DFT results

Q: What does r2SCAN with HSE06 band edges give for ZrNi3/InGaP2(001) (remark: this method failed its lab check)?
A: The n-type Schottky barrier height is 0.57 eV and the p-type Schottky barrier height is 1.16 eV.

Q: What does r2SCAN+rVV10 give for tetragonal Ga2AsP(001) [zincblende (100)] with a monoclinic Bi2O3(10-1) overlayer?
A: The work per unit area to separate the interface into two free surfaces is 0.92 J m-2, the shortest nearest-neighbor distance across the interface is 1.82 Å and the interfacial dipole shift is -1.31 eV.